Calculated properties

* tetragonal LaO8V2Y (space group I-4m2), temperature: 300: Boltzmann equation in PET-MAD, on a structure that the potential relaxed and DFT didn't Tr(κ_L)/3 at 300 K (BTE, ML interatomic potential) 4.87 W/(m K), maximum directional lattice thermal conductivity κ_lat at T = 300 K (BTE with MLIP force constants) 6.30 W/(m K), lowest directional lattice thermal conductivity at 300 K from the Boltzmann transport equation with a machine-learning interatomic potential 4.16 W/(m K), κ_L anisotropy (max/min) at 300 K from the phonon BTE with an ML potential 1.52, average lattice thermal conductivity without isotope scattering at 300 K from the Boltzmann transport equation with a machine-learned interatomic potential 4.88 W/(m K), MLIP-BTE average phonon linewidth normalized by frequency at 300 K 3.25 %
* tetragonal AsCu2LiS4 (space group I-42m), temperature: 300: Boltzmann equation in PET-MAD, on a structure that the potential relaxed and DFT didn't Tr(κ_L)/3 at 300 K (BTE, ML interatomic potential) 6.00 W/(m K), maximum directional lattice thermal conductivity κ_lat at T = 300 K (BTE with MLIP force constants) 6.54 W/(m K), lowest directional lattice thermal conductivity at 300 K from the Boltzmann transport equation with a machine-learning interatomic potential 5.73 W/(m K), κ_L anisotropy (max/min) at 300 K from the phonon BTE with an ML potential 1.14, average lattice thermal conductivity without isotope scattering at 300 K from the Boltzmann transport equation with a machine-learned interatomic potential 6.04 W/(m K), MLIP-BTE average phonon linewidth normalized by frequency at 300 K 3.35 %
* Y2O2(O2) (space group C2/m), temperature: 300: Boltzmann equation in PET-MAD, on a structure that the potential relaxed and DFT didn't Tr(κ_L)/3 at 300 K (BTE, ML interatomic potential) 17.06 W/(m K), maximum directional lattice thermal conductivity κ_lat at T = 300 K (BTE with MLIP force constants) 18.71 W/(m K), lowest directional lattice thermal conductivity at 300 K from the Boltzmann transport equation with a machine-learning interatomic potential 14.43 W/(m K), κ_L anisotropy (max/min) at 300 K from the phonon BTE with an ML potential 1.30, average lattice thermal conductivity without isotope scattering at 300 K from the Boltzmann transport equation with a machine-learned interatomic potential 17.07 W/(m K), MLIP-BTE average phonon linewidth normalized by frequency at 300 K 1.20 %
* TlAgCdTe3 (space group Cm), temperature: 300: Boltzmann equation in PET-OMat, on a structure that the potential relaxed and DFT didn't (remark: without scattering by electrons) Tr(κ_L)/3 at 300 K (BTE, ML interatomic potential) 1.77 W/(m K), maximum directional lattice thermal conductivity κ_lat at T = 300 K (BTE with MLIP force constants) 1.86 W/(m K), lowest directional lattice thermal conductivity at 300 K from the Boltzmann transport equation with a machine-learning interatomic potential 1.67 W/(m K), κ_L anisotropy (max/min) at 300 K from the phonon BTE with an ML potential 1.12, average lattice thermal conductivity without isotope scattering at 300 K from the Boltzmann transport equation with a machine-learned interatomic potential 1.77 W/(m K), MLIP lattice thermal conductivity in the a direction at 300 K from the phonon BTE 1.74 W/(m K)
* LaRhSe3 (space group Pnma), temperature: 300, grain: 10: Boltzmann equation in PET-MAD, on a structure that the potential relaxed and DFT didn't Tr(κ_L)/3 at 300 K (BTE, ML interatomic potential) 4.28 W/(m K), maximum directional lattice thermal conductivity κ_lat at T = 300 K (BTE with MLIP force constants) 7.66 W/(m K), lowest directional lattice thermal conductivity at 300 K from the Boltzmann transport equation with a machine-learning interatomic potential 2.17 W/(m K), κ_L anisotropy (max/min) at 300 K from the phonon BTE with an ML potential 3.53, average lattice thermal conductivity without isotope scattering at 300 K from the Boltzmann transport equation with a machine-learned interatomic potential 4.37 W/(m K), MLIP-BTE average phonon linewidth normalized by frequency at 300 K 0.79 %
* rhombohedral Sn5Te6 (space group R-3m), temperature: 300: Boltzmann equation in PET-OMAD, on a structure that the potential relaxed and DFT didn't (remark: without scattering by electrons; metallic, and in good metals electrons carry most of the heat; the lattice part leaves out scattering by electrons, so may be too high) Tr(κ_L)/3 at 300 K (BTE, ML interatomic potential) 1.82 W/(m K), average lattice thermal conductivity without isotope scattering at 300 K from the Boltzmann transport equation with a machine-learned interatomic potential 1.83 W/(m K)
* cubic CdTe (space group F-43m), temperature: 300: Boltzmann equation in PET-MAD, on a structure that the potential relaxed and DFT didn't Tr(κ_L)/3 at 300 K (BTE, ML interatomic potential) 5.61 W/(m K), maximum directional lattice thermal conductivity κ_lat at T = 300 K (BTE with MLIP force constants) 5.61 W/(m K), lowest directional lattice thermal conductivity at 300 K from the Boltzmann transport equation with a machine-learning interatomic potential 5.61 W/(m K), κ_L anisotropy (max/min) at 300 K from the phonon BTE with an ML potential 1.00, average lattice thermal conductivity without isotope scattering at 300 K from the Boltzmann transport equation with a machine-learned interatomic potential 5.74 W/(m K), MLIP-BTE average phonon linewidth normalized by frequency at 300 K 3.20 %; vs measured: thermal conductivity 6.28 W/(m K) (lattice part)
* rhombohedral Sn2Te3 (space group R-3m), temperature: 300: Boltzmann equation in PET-OMAD, on a structure that the potential relaxed and DFT didn't (remark: without scattering by electrons; metallic, and in good metals electrons carry most of the heat; the lattice part leaves out scattering by electrons, so may be too high) Tr(κ_L)/3 at 300 K (BTE, ML interatomic potential) 1.88 W/(m K), maximum directional lattice thermal conductivity κ_lat at T = 300 K (BTE with MLIP force constants) 1.92 W/(m K), lowest directional lattice thermal conductivity at 300 K from the Boltzmann transport equation with a machine-learning interatomic potential 1.79 W/(m K), κ_L anisotropy (max/min) at 300 K from the phonon BTE with an ML potential 1.07, average lattice thermal conductivity without isotope scattering at 300 K from the Boltzmann transport equation with a machine-learned interatomic potential 1.90 W/(m K), MLIP lattice thermal conductivity in the a direction at 300 K from the phonon BTE 1.92 W/(m K)
* rhombohedral Ga4HgSb4Te (space group R3m), temperature: 300: Boltzmann equation in PET-MAD, on a structure that the potential relaxed and DFT didn't Tr(κ_L)/3 at 300 K (BTE, ML interatomic potential) 4.21 W/(m K), maximum directional lattice thermal conductivity κ_lat at T = 300 K (BTE with MLIP force constants) 5.14 W/(m K), lowest directional lattice thermal conductivity at 300 K from the Boltzmann transport equation with a machine-learning interatomic potential 2.36 W/(m K), κ_L anisotropy (max/min) at 300 K from the phonon BTE with an ML potential 2.18, average lattice thermal conductivity without isotope scattering at 300 K from the Boltzmann transport equation with a machine-learned interatomic potential 4.27 W/(m K), MLIP-BTE average phonon linewidth normalized by frequency at 300 K 1.56 %
* orthorhombic Cd2O5Si (space group Imm2), temperature: 300: Boltzmann equation in PET-MAD, on a structure that the potential relaxed and DFT didn't Tr(κ_L)/3 at 300 K (BTE, ML interatomic potential) 1.40 W/(m K), maximum directional lattice thermal conductivity κ_lat at T = 300 K (BTE with MLIP force constants) 1.63 W/(m K), lowest directional lattice thermal conductivity at 300 K from the Boltzmann transport equation with a machine-learning interatomic potential 1.00 W/(m K), κ_L anisotropy (max/min) at 300 K from the phonon BTE with an ML potential 1.63, average lattice thermal conductivity without isotope scattering at 300 K from the Boltzmann transport equation with a machine-learned interatomic potential 1.40 W/(m K), MLIP-BTE average phonon linewidth normalized by frequency at 300 K 5.56 %
* tetragonal CdO4SrZn2 (space group I-42m), temperature: 300: Boltzmann equation in PET-MAD, on a structure that the potential relaxed and DFT didn't Tr(κ_L)/3 at 300 K (BTE, ML interatomic potential) 6.02 W/(m K), maximum directional lattice thermal conductivity κ_lat at T = 300 K (BTE with MLIP force constants) 6.95 W/(m K), lowest directional lattice thermal conductivity at 300 K from the Boltzmann transport equation with a machine-learning interatomic potential 4.15 W/(m K), κ_L anisotropy (max/min) at 300 K from the phonon BTE with an ML potential 1.67, average lattice thermal conductivity without isotope scattering at 300 K from the Boltzmann transport equation with a machine-learned interatomic potential 6.11 W/(m K), MLIP-BTE average phonon linewidth normalized by frequency at 300 K 2.50 %
* tetragonal Cr8MgMn3O16 (space group P-4m2), temperature: 300: Boltzmann equation in PET-OMat, on a structure that the potential relaxed and DFT didn't (remark: without scattering by spins) Tr(κ_L)/3 at 300 K (BTE, ML interatomic potential) 31.09 W/(m K), maximum directional lattice thermal conductivity κ_lat at T = 300 K (BTE with MLIP force constants) 31.51 W/(m K), lowest directional lattice thermal conductivity at 300 K from the Boltzmann transport equation with a machine-learning interatomic potential 30.24 W/(m K), κ_L anisotropy (max/min) at 300 K from the phonon BTE with an ML potential 1.04, average lattice thermal conductivity without isotope scattering at 300 K from the Boltzmann transport equation with a machine-learned interatomic potential 31.36 W/(m K), MLIP lattice thermal conductivity in the a direction at 300 K from the phonon BTE 31.51 W/(m K)